Computed values

At the LC-ωPBE level, As substituting for O in rhombohedral LaAlO3 (R-3c) (1 in 24) shows a calculated HOMO-LUMO energy gap ΔE_HL of 6.202 eV, a total spin moment per cell of 1 μ_B and a largest atomic spin magnetic moment of 0.348 μ_B.
According to HSE06, O substituting for As (site 3 of 3) in InGa5PAs5 (P2) (1 in 10) has a calculated HOMO-LUMO energy gap ΔE_HL of 0.000 eV.
According to PBEsol, Pb₈S₅Se₃ (Pmm2, orthorhombic) has a calculated HOMO-LUMO energy gap ΔE_HL of 0.145 eV and a calculated maximum bandgap in the neighbourhood of the Fermi energy of 0.352 eV.
According to DD-r²SCANH, N substituting for O (site 2 of 3) in Pb3Hf2SnO9 (P3m1) (1 in 18) has a calculated HOMO-LUMO energy gap ΔE_HL of 1.604 eV, a total spin moment per cell of 1 μ_B and a largest atomic spin magnetic moment of 0.717 μ_B.
At the BLYP level, an As-on-Te substitution (As_{Te}) (next to 4 Pb and 2 Sn) in PbSSnTe (P-1, triclinic) (substituted fraction x = 1/8) shows a calculated HOMO-LUMO energy gap ΔE_HL of 0.000 eV.
According to PBEsol, Pb₂SeSn₂Te₃ (P1, triclinic) has a calculated HOMO-LUMO energy gap ΔE_HL of 0.167 eV and a calculated maximum bandgap in the neighbourhood of the Fermi energy of 0.209 eV.
At the GFN1-xTB (tight binding) level, a Bi-on-Ge substitution (Bi_{Ge}) in GeSi₅ (C2, monoclinic) (substituted fraction x = 1/8) shows a calculated HOMO-LUMO energy gap ΔE_HL of 0.000 eV.
At the r²SCAN level, neutral H at an interstitial site (Hᵢ) in HgSe₂Te₃Zn₄ (Cm, monoclinic) (calculated in a cell of 30 atoms) shows a calculated HOMO-LUMO energy gap ΔE_HL of 0.000 eV.
At the SOGGA11 level, neutral interstitial Cu (Cuᵢ) in breathing pyrochlore Cr₄CuGaS₈ (calculated in a cell of 28 atoms) (remark: not the ground state) shows a calculated HOMO-LUMO energy gap ΔE_HL of 0.000 eV.
At the PBEsol+U level, a neutral Zn-on-Ga antisite defect (Zn_{Ga}) (next to 2 N) in Ga₂N₈Si₃Zn₃ (Cmm2, orthorhombic) (calculated in a cell of 32 atoms) shows a calculated HOMO-LUMO energy gap ΔE_HL of 0.000 eV.
At the DD-r²SCANH level, an O-on-N substitution (O_{N}) in BeCa₂N₂ (I4/mmm, tetragonal) (substituted fraction x = 1/10) shows a calculated HOMO-LUMO energy gap ΔE_HL of 0.000 eV.
According to HLE16, a Ba-on-Rb substitution (Ba_{Rb}) in CrF₆NaRb₂ (Fm-3m, cubic) (substituted fraction x = 1/6) has a calculated HOMO-LUMO energy gap ΔE_HL of 0.000 eV.
At the HSE06 level, Cu₂GeTe₄Zn (I-4, tetragonal) shows a calculated HOMO-LUMO energy gap ΔE_HL of 0.729 eV.
According to PBEsol, a neutral vacant Cs site (Va_{Cs}) in CsSe₃V (C222₁, orthorhombic) (calculated in a cell of 40 atoms) has a calculated HOMO-LUMO energy gap ΔE_HL of 0.000 eV.
According to HSE06, a neutral Ga-on-Sb antisite defect (Ga_{Sb}) (site 2 of 7) in Al₆GaSb₇ (R3m, rhombohedral) (calculated in a cell of 42 atoms) has a calculated HOMO-LUMO energy gap ΔE_HL of 0.000 eV.
At the r²SCAN level, a Ni-on-Ag substitution (Ni_{Ag}) in Ag₂GeHgSe₂Te₂ (C2, monoclinic) (substituted fraction x = 1/8) (remark: doubtful: the moment doesn't fit the electron count, so bands are partly filled on this k-mesh) shows a calculated HOMO-LUMO energy gap ΔE_HL of 0.000 eV.
At the r²SCAN-L level, a C-on-N substitution (C_{N}) (site 1 of 2) in BIn₃N₄ (P6₃mc, hexagonal) (substituted fraction x = 1/16) shows a calculated HOMO-LUMO energy gap ΔE_HL of 0.000 eV.
At the LDA level, a neutral vacant Br site (Vac_{Br}) (site 2 of 3) in Br₅IZr₂ (Amm2, orthorhombic) (calculated in a cell of 32 atoms) shows a calculated HOMO-LUMO energy gap ΔE_HL of 0.000 eV.
At the HSE06 level, a Co-on-Ru substitution (Co_{Ru}) in Ca₂LaO₆Ru (R-3, rhombohedral) (substituted fraction x = 1/4) shows a calculated HOMO-LUMO energy gap ΔE_HL of 1.355 eV and a largest atomic spin magnetic moment of 2.213 μ_B.
At the HSE06 level, a neutral Zn-on-Te antisite (site 2 of 6) in Cd3Zn5Te8 (Pmm2) (32-atom cell) shows a calculated HOMO-LUMO energy gap ΔE_HL of 0.000 eV.
At the HSE06 level, As substituting for Ti in tetragonal PbTiO3 (P4mm) (1 in 8) shows a calculated HOMO-LUMO energy gap ΔE_HL of 1.445 eV, a total spin moment per cell of 1 μ_B and a largest atomic spin magnetic moment of 0.163 μ_B.
At the PBEsol level, N₇Nb₄TaV₂ (P-6m2, hexagonal) shows a calculated HOMO-LUMO energy gap ΔE_HL of 0.000 eV.
At the mBEEF level, a S-on-P substitution (S_{P}) (site 3 of 4) in As₃Ga₂In₅P₄ (Cm, monoclinic) (substituted fraction x = 1/12) shows a calculated HOMO-LUMO energy gap ΔE_HL of 0.000 eV.
At the r²SCAN+D3(BJ) level, a Se-on-S substitution (Se_{S}) in 1T-titanium disulphide (substituted fraction x = 1/18) shows a calculated HOMO-LUMO energy gap ΔE_HL of 0.088 eV.